First-principles data

* α-GaN, substitutional As on the Ga site (AsGa), net magnetization 0 μB (q = +2), 1 μB (q = +1): r2SCAN meta-GGA (remark: one charge is never the lowest (negative U); from an extrapolated curve; such values missed their lab check) relaxation energy (charge +1, from the geometry of charge +2) 0.89 eV, Huang Rhys factor (charge +1, from the geometry of charge +2) 19
* YCl<sub>3</sub> → YCl<sub>2</sub> + Cl (gas phase): PBE0-D3(BJ)//ωB97X-D3(BJ) (remark: not checked against measurements) bond dissociation energy at 0 K 5.24 eV
* solid Pd(C8H5F3NO)2 (C8H5F3NO has SMILES [O-]C(=Cc1ccccn1)C(F)(F)F), molecular crystal, space group P-1, Z = 2 in the primitive cell: rev-vdW-DF2 density 2.047 g/cm³
* HfZrO<sub>4</sub> [Pc], substitutional C on the O site (CO), polar orthorhombic phase, Hf and Zr in alternate (001) planes, charge +1, spin 1/2, on the O site with 2 Hf and 2 Zr at a mean 2.19 Å, about C1 symmetry, nucleus: C with 1 O at 1.43 Å, 2 Zr at 2.23 to 2.26 Å and 2 Hf at 2.36 to 2.53 Å, part of the defect and with the most spin: HSE06 hybrid DFT (remark: this charge is never the stable one) principal ¹³C hyperfine value (smallest in size) -5.32 MHz, principal ¹³C hyperfine value (middle in size) -10.6 MHz, principal ¹³C hyperfine value (largest in size) 179 MHz, core-polarization part of the isotropic ¹³C hyperfine coupling -72.1 MHz
* the gas-phase dissociative ionization e⁻ + Li(Me-amd) → Li + Me-amd⁺ (rearranged) + 2 e⁻, Me-amd: N,N'-dimethylacetamidinato: B2GP-PLYP-D3(BJ)//ωB97X-D3(BJ) (remark: not checked against measurements) thermochemical threshold energy at 0 K 11.93 eV
* the gas-phase dissociation PCl2(OEt)⁺ → PCl2 + OEt⁺ (rearranged): ωB97M-V//ωB97X-D3(BJ) (remark: not checked against measurements) dissociation energy at 0 K 0.79 eV
* a-Si<sub>3</sub>N<sub>4</sub> with 4.3 NH<sub>2</sub>/nm² and 4.3 NH/nm², methoxo(methyl)bis(methylcyclopentadienyl)hafnium adsorbed on a full inhibitor layer of acetic acid (bound by AcOH + NH2* → C2H3O2* + NH3; 4.3 per nm²), in-plane cell area 1.16 nm², pressure of the gas 10 Pa: transition-state theory on rev-vdW-DF2//r²SCAN+rVV10 (remark: not checked against measurements; one patch of a glass that a learned potential made; the slab has a lower form; with estimated vibrations) log10 of the equilibrium fractional coverage by the intact molecule, ignoring reactions (250 °C) -8.6
* hydroxylated MgO(111), with 13.1 bridging OH per nm², band of the O-H stretch of OH bonded to three Mg (6 modes per cell) at the reacting site before the step O-H* + MoO2Cl2 → O-MoO2Cl* + HCl, simulation cell of 0.9 nm²: r²SCAN+rVV10 (remark: such values missed their lab check in r2SCAN+rVV10) harmonic wavenumber (intensity-weighted mean) 3903 cm-1, anharmonic wavenumber (Morse estimate) 3715 cm-1, harmonic wavenumber with D in place of H 2842 cm-1
* amorphous In-Ga-Zn oxide (In:Ga:Zn = 1:1:4), O atom (bonded to 1 In and 3 Zn at 1.99 to 2.18 Å), defect-free, quenched sample 4: r²SCAN with semicore states (remark: such values missed their lab check; a learned potential made the glass) quadrupole coupling C_Q of ¹⁷O -2.09 MHz
* clean (-111) facet of m-ZrO<sub>2</sub>, reaction Zr* + 2 BF3(g) → [2 B in Zr's place, with 2 F adsorbed]* + ZrF4(g) at a top Zr atom (originally bonded to 6 O), cell area 1.33 nm²: rev-vdW-DF2//r²SCAN+rVV10 (remark: not checked against measurements) reaction energy of the conversion -2.03 eV
* Ru [P6<sub>3</sub>/mmc], P randomly substituted for Ru, concentration of 3.1 per 100 host sites, no thermal vibrations, isotropic average: LDA + Kubo-Greenwood on PBEsol geometries (remark: not checked against measurements) residual resistivity 25.3 μΩ cm, residual resistivity per defect concentration 8.1 μΩ cm per % of sites
* wurtzite AlN [P63mc], As on N's site, charge +1, spin 1/2, about C3v symmetry, nucleus: Al with 3 N at 1.85 to 1.88 Å and 1 As at 2.27 Å, 2.27 Å from the atom with the most spin, mean of 3 alike: HSE06 hybrid DFT quadrupole coupling eQVzz/h of ²⁷Al 6.95 MHz, field-gradient asymmetry η 0.58, net spin on the atom (in its Voronoi cell) 0.013 electrons, net s spin on the atom (in its PAW sphere) -0.001 electrons, net p spin on the atom (in its PAW sphere) 0.001 electrons, net d spin on the atom (in its PAW sphere) 0.003 electrons